Computed values

a 4-atom Mg cluster on bare β-Si3N4(0001) (unreacted with the surface) was studied in r2SCAN+rVV10 (remark: this method missed its lab check; an atom lies within the surface; the surface is metastable, as it has a lower form), where its energy of the non-flat (heaped or upright) geometry referenced to the flat-lying geometry equals 2.12 eV.
Re6 cluster adsorbed on clean MgO(100) (unreacted with the surface) was studied in rev-vdW-DF2 (remark: the same calculation in r2SCAN+rVV10 missed its lab check), where its energy of the non-flat (heaped or upright) geometry referenced to the flat-lying geometry equals -3.35 eV.
Within r2SCAN+rVV10, Ag_4 on hydroxylated m-HfO₂(1̄11) (2.3 terminal and 2.3 bridging OH groups per nm²) (unreacted with the surface) (remark: this method missed its lab check) is found to have an energy of the non-flat (heaped or upright) geometry referenced to the flat-lying geometry of 0.42 eV.
Cu5 cluster adsorbed on clean IrO₂(110) (unreacted with the surface) was studied in DFT (PBEsol) (remark: the same calculation in r2SCAN+rVV10 missed its lab check; may include a change of the surface itself; the thin slab distorts), where its energy of the non-flat (heaped or upright) geometry referenced to the flat-lying geometry equals -0.49 eV.
a 3-atom Bi cluster on θ-TaN(0001), with a full layer of NH in the places of the next N (unreacted with the surface) was studied in RPBE (remark: the same calculation in r2SCAN+rVV10 missed its lab check; an idealized termination), where its energy of the non-flat (heaped or upright) geometry referenced to the flat-lying geometry equals 0.00 eV.
a 2-atom rhenium cluster supported on monolayer HfS₂ in the 1T phase (unreacted with the surface) was studied in r2SCAN+rVV10 (remark: this method missed its lab check; rests on an intact structure that is metastable against reacting with the surface; its magnetic state differs between methods; the flat form isn't level), where its energy of the non-flat (heaped or upright) geometry referenced to the flat-lying geometry equals -0.13 eV.
Within DFT (PBEsol), Mg_2 on hydroxylated α-Al₂O₃(0001) (15.3 bridging OH nm⁻²) (unreacted with the surface) (remark: the same calculation in r2SCAN+rVV10 missed its lab check; the flat form isn't level) is found to have an energy of the non-flat (heaped or upright) geometry referenced to the flat-lying geometry of 0.07 eV.
Mg3 cluster adsorbed on clean GaAs(110) (unreacted with the surface) was studied in r2SCAN+rVV10 (remark: this method missed its lab check; may include a change of the surface itself; the flat form isn't level), where its energy of the non-flat (heaped or upright) geometry referenced to the flat-lying geometry equals 1.73 eV.
Within RPBE, a 3-atom Re cluster on Pt(111) (unreacted with the surface) (remark: the same calculation in r2SCAN+rVV10 missed its lab check) is found to have an energy of the non-flat (heaped or upright) geometry referenced to the flat-lying geometry of 1.04 eV.
Within HSE06+D3(BJ)//r2SCAN+rVV10, a 6-atom Au nanocluster on the (101) face of α-cristobalite SiO₂ carrying 2.4 Me3SiO groups/nm² and 2.4 OH groups/nm² (unreacted with the surface) (remark: the same calculation in r2SCAN+rVV10 missed its lab check; may include a change of the surface itself; an atom lies within the surface; the flat form may be barely stable, or a saddle; the flat form isn't level) is found to have an energy of the non-flat (heaped or upright) geometry referenced to the flat-lying geometry of -0.52 eV.
a 6-atom Bi cluster on bare RuO2(110) (unreacted with the surface) was studied in r2SCAN+rVV10 (remark: this method missed its lab check; a larger cell may hold a lower, longer shape; the slab's magnetism may be an artefact), where its energy of the non-flat (heaped or upright) geometry referenced to the flat-lying geometry equals 0.85 eV.